DFT results

Calculations on thermal Ru ALD (Ru(cymene)(CHD) + O3) on Ru(0001) (doses: 10 Pa for 2 s then 100 Pa for 10 s, with 5 s purges, chd: 1,3-cyclohexadiene, cymene: p-cymene) with a mean-field microkinetic model on RPBE//rev-vdW-DF2 (worse than guessing on published processes) (remark: this model missed its lab check; the model has no sink for the precursor's carbon, so any that stays limits growth; etching; that may be false, as this functional puts deposition too far uphill; etching may be this functional's error) yield a net GPC (Ru, 400 °C) of -1.1 atoms/nm².
Calculations on thermal ALD of RuSi on Ru/Si-terminated CsCl-type RuSi(110) from Ru(dmbd)(CO)3, then SiH2I2 (doses: 10 Pa for 2 s then 100 Pa for 10 s, with 5 s purges, dmbd: 2,3-dimethylbutadiene) with a mean-field microkinetic model on RPBE//rev-vdW-DF2 (worse than guessing on published processes) (remark: this model missed its lab check; growth from the precursor alone may be false; the model has no sink for the precursor's carbon, so any that stays limits growth; some by-products' volatility is assumed; no growth of RuSi; that may be false, as this functional puts deposition too far uphill) yield a net GPC (Ru, 400 °C) of 0.00 atoms/nm² and a net GPC (Si, 400 °C) of 0.00 atoms/nm².